With r2SCAN + T-matrix and Boltzmann transport, we obtain for interstitial Na in 3C-SiC [F-43m] (charge +1, no free-carrier scattering, 1e20 defects/cm³, 300 K, relaxation-time approximation) (remark: this method missed its lab check on dopants that give free carriers; the defect's scattering is probably a little low; may not be converged in the phonon mesh) a frequency below which phonons contribute 50% of κ_L of 3.0 THz and a phonon mean free path (MFP) at which cumulative κ reaches 50% of the total of 1100 nm.